Computed values

Crystal & Symmetry & Functional & Net magnetic moment [μB/atom] \\
\hline
Rb4SrLa2HfO8 & Cmce & r2SCAN+rVV10 & 0.0 \\
CaAgN & I4/mmm & r2SCANh & 0.0 \\
YSI & R3m & HSE06+D3 & 0.0 \\
Sn5O6 (tin oxide) & P21/c & r2SCAN+rVV10 & 0.0 \\
TeS2 & Pbca & rev-vdW-DF2 & 0.0 \\
barium magnesium carbonate & R-3c & r2SCAN & 0.0 \\
Mg7Al22O40 (magnesium aluminum oxide) & C2 & r2SCAN & 0.0 \\
BaSr2Ti2O7 & I4/mmm & r2SCAN & 0.0 \\